Calculated properties

With scalar-relativistic ωB97M-V, we obtain for a two-atom system of uncharged Co and Y in free space (most stable electronic state found, E = 0 for the dissociated atoms) (remark: not checked against measurements) an interaction energy (2 Å apart) of -0.584 eV.
Calculations on a two-atom system of uncharged Si and In in free space (most stable electronic state found, E = 0 for the dissociated atoms) with scalar-relativistic CCSD(T) (remark: not checked against measurements) yield an interaction energy (1.3 Å apart) of 30.54 eV, an interaction energy (1.4 Å apart) of 20.40 eV, an interaction energy (1.5 Å apart) of 13.48 eV, an interaction energy (1.6 Å apart) of 8.649 eV, an interaction energy (1.8 Å apart) of 2.908 eV and an interaction energy (2 Å apart) of 0.206 eV.
With scalar-relativistic CCSD(T), we obtain for a two-atom system of uncharged Nb and Xe in free space (most stable electronic state found, E = 0 for the dissociated atoms) (remark: not checked against measurements) an interaction energy (2.4 Å apart) of 0.994 eV, an interaction energy (2.6 Å apart) of 0.261 eV, an interaction energy (2.8 Å apart) of -0.020 eV and an interaction energy (3 Å apart) of -0.105 eV.
Calculations on a two-atom system of uncharged Sn and Cs in free space (most stable electronic state found, E = 0 for the dissociated atoms) with scalar-relativistic MP2 (remark: not checked against measurements) yield an interaction energy (1 Å apart) of 321.7 eV, an interaction energy (1.1 Å apart) of 211.4 eV, an interaction energy (1.2 Å apart) of 142.7 eV, an interaction energy (1.3 Å apart) of 98.64 eV, an interaction energy (1.4 Å apart) of 69.26 eV and an interaction energy (1.5 Å apart) of 49.04 eV.